Calculated properties

* Na6CdBr8 in Fm-3m: r2SCAN+D3(BJ) formation enthalpy -1.8 eV/atom
* Mg3ZnS2Se2 in I4/mmm: LAK (remark: doubtful: it includes the strain energy of another functional's geometry) formation enthalpy -1.2 eV/atom
* LuGa2AlO6 in R3: SevenNet-l3i5 (machine-learned potential) formation enthalpy -2.5 eV/atom
* WMn3Zn4 in P4/mmm: PBE (remark: doubtful: it includes the strain energy of another functional's geometry) formation enthalpy 0.2 eV/atom
* NaAg2PS4 in P-42c: MACE-MPA-0+D3(BJ) (machine-learned potential) formation enthalpy -0.4 eV/atom
* WMoP3As in Cm: PBEsol formation enthalpy -0.5 eV/atom
* AlVC2 in P3m1: PBE (remark: doubtful: it includes the strain energy of another functional's geometry) formation enthalpy 0.1 eV/atom
* LaBiAl2O6 in P-3m1: SevenNet-0 (machine-learned potential) formation enthalpy -2.5 eV/atom